DFT results

TiTa6W5 (Immm) by HSE (remark: doubtful: it includes the strain energy of another functional's geometry) → formation energy -0.07 eV per atom
trigonal Al2 Ba1 Mg1 Zn2 (P-3m1) by r2SCAN+D3(BJ)+SOC → density of states within about 0.4 eV of the Fermi level 0.429 states/eV per atom
monoclinic Li3VF6 by WC → largest spin moment on one atom 1.478 μB
Ge1 La4 Sb1, thin film exposing the (001) face, thickness ≈ 9 Å, indices referred to the ordered cell, As substituted for the outermost Sb by GGA-PBEsol → work function 3.28 eV
SrCa2YPt (P4/mmm), neutral Y interstitial, 30-atom cell, from the pure elements by PET-MAD-S 1.6 (machine-learned potential) (remark: doubtful: the cell, or its vacuum, may be too small for this result) → formation energy -0.99 eV
tetragonal Cu1 Mg4 Pt5 (P4/mmm), neutral B interstitial, vs. pure elements, 40 atoms/cell by r²SCAN → formation energy 1.02 eV
rhombohedral O6 Sr1 Ta3 (R3m), neutral Ta vacancy, vs. pure elements, 50 atoms/cell by r²SCAN → formation energy -0.59 eV
osbornite (TiN), Cr substitutional on Ti, 1 out of 16 by GGA-PBEsol → density of states within about 0.4 eV of the Fermi level 0.424 states/eV per atom, spin polarisation near the Fermi level 5.53 %, largest spin moment on one atom 1.859 μB
rhombohedral As1 P1 Sc2 (R-3m), neutral Li interstitial, vs. pure elements, 28 atoms/cell by GGA-PBEsol → formation energy 0.65 eV
MgMnVP2O8F2 (P-1) by WC → largest spin moment on one atom 4.053 μB
rhombohedral F1 Lu1 O1 (R-3m) by r²SCAN (remark: doubtful) → electron effective mass 0.42 electron masses
La3Se2S (P-3m1), neutral S vacancy, 24-atom cell by GGA-PBEsol → density of states within about 0.4 eV of the Fermi level 0.625 states/eV per atom